First-principles data

Cu_{i} in monoclinic hafnium oxide (P21/c) (charge +2, spin 1/2, about Ci symmetry, nucleus: Hf with 7 O at 2.04 to 2.20 Å, 2.96 Å from the atom with the most spin, mean of 2 alike) was studied in PBEsol on HSE06 geometries (remark: hardly checked against measurements for such a metal; the isotropic part lacks core polarization), where its isotropic ¹⁷⁷Hf hyperfine coupling a equals -4.26 MHz and its axial ¹⁷⁷Hf hyperfine coupling b (A∥ = a + 2b) equals 0.22 MHz.